When a (101)-oriented surface of orthorhombic copper germanium telluride (Cu$_{2}$GeTe$_{3}$) (Imm2) is calculated with RPBE (remark: relaxed again to a volume 9% larger than its try's), the adsorption energy of OH by RPBE is 0.10 eV, the adsorption energy of OOH by RPBE is 3.46 eV and the adsorption energy of OH less that of OOH by RPBE is -3.363 eV.

We ran RPBE on the (10-1) surface of CuNiSe2 (P-1) (slab: large) and found that its adsorption energy of OH by RPBE is 1.11 eV, its adsorption energy of OOH by RPBE is 4.23 eV and its adsorption energy of OH less that of OOH by RPBE is -3.12 eV.

When the (111) surface of IrO2 (Pa-3) is calculated with RPBE, the adsorption energy of OH by RPBE is 0.33 eV, the adsorption energy of OOH by RPBE is 3.42 eV and the adsorption energy of OH less that of OOH by RPBE is -3.098 eV.

When Zr2Ga3 (Fdd2) is calculated with RPBE (remark: −2.09 eV and −2.08 eV on other faces), the adsorption energy of OH by RPBE is -1.395 eV.